Simulation summary

Calculations on La5InSe4 [I4/m] (+1% axial strain in the [110] direction) with DFT (PBEsol) yield a density of states within about 0.2 eV of the Fermi energy of 0.487 states/eV per atom, an energy relative to the unstrained structure of 0.678 meV per atom and an axial stress under uniaxial loading (tensile positive) of 0.783 GPa.

With DFT (PBEsol), we obtain for Mn4PdAl5 [P4/mmm] a density of states within about 0.2 eV of the Fermi energy of 0.521 states/eV per atom, a spin polarization around the Fermi energy of -40.00 %, a largest local magnetic moment (spin contribution) of 2.199 Bohr magnetons, an E_MCA (positive: easy axis, negative: easy plane) of 0.130 meV per atom, a uniaxial magnetocrystalline anisotropy constant K_u (positive for easy axis) of 1.610 MJ/m³ and an orbital magnetic moment of the most magnetic element of 0.031 Bohr magnetons.

Calculations on CdGa3 [Cmmm] (+1% axial strain in the [010] direction) with DFT (PBEsol) (remark: doubtful: it relaxed to a cell whose proportions differ from the given one's by over 8%) yield a density of states within about 0.2 eV of the Fermi energy of 0.343 states/eV per atom, a ⟨v_F⟩ of 12.11 10⁵ m/s, an energy relative to the unstrained structure of 0.210 meV per atom and an axial stress under uniaxial loading (tensile positive) of 0.675 GPa.

With HSE06+D3(BJ), we obtain for In3Se4 [R-3m] (at 4 GPa) a density of states within about 0.2 eV of the Fermi energy of 0.144 states/eV per atom.